Calculated properties

1. M-type LuTaO4: DFT-r2SCAN Lu root mean square displacement (1D RMSD) at 0 K 0.029 Å, Ta root mean square displacement (1D RMSD) at 0 K 0.027 Å, O root mean square displacement (1D RMSD) at 0 K 0.054 Å
2. ZnIrF6 [R-3]: DFT-r2SCAN Zn root mean square displacement (1D RMSD) at 0 K 0.044 Å, Ir root mean square displacement (1D RMSD) at 0 K 0.031 Å, F root mean square displacement (1D RMSD) at 0 K 0.064 Å
3. Sr2CaWO6 [P21/c]: DFT-r2SCAN Sr root mean square displacement (1D RMSD) at 0 K 0.042 Å, Ca root mean square displacement (1D RMSD) at 0 K 0.043 Å, W root mean square displacement (1D RMSD) at 0 K 0.027 Å, O root mean square displacement (1D RMSD) at 0 K 0.060 Å
4. ErBi2O4Br [P4/mmm]: DFT-r2SCAN Er root mean square displacement (1D RMSD) at 0 K 0.031 Å, Bi root mean square displacement (1D RMSD) at 0 K 0.030 Å, O root mean square displacement (1D RMSD) at 0 K 0.056 Å, Br root mean square displacement (1D RMSD) at 0 K 0.051 Å
5. Li4SrBi2 [R-3m]: DFT-r2SCAN Li root mean square displacement (1D RMSD) at 0 K 0.100 Å, Sr root mean square displacement (1D RMSD) at 0 K 0.048 Å, Bi root mean square displacement (1D RMSD) at 0 K 0.037 Å
6. Co5PtS8 [F-43m]: DFT-r2SCAN Co root mean square displacement (1D RMSD) at 0 K 0.039 Å, Pt root mean square displacement (1D RMSD) at 0 K 0.032 Å, S root mean square displacement (1D RMSD) at 0 K 0.046 Å
7. NaSbO3 [Fd-3m]: DFT-r2SCAN Na root mean square displacement (1D RMSD) at 0 K 0.072 Å, Sb root mean square displacement (1D RMSD) at 0 K 0.028 Å, O root mean square displacement (1D RMSD) at 0 K 0.056 Å
8. Pb2CrF7 [P21/c]: r2SCAN+U Pb root mean square displacement (1D RMSD) at 0 K 0.038 Å, Cr root mean square displacement (1D RMSD) at 0 K 0.042 Å, F root mean square displacement (1D RMSD) at 0 K 0.071 Å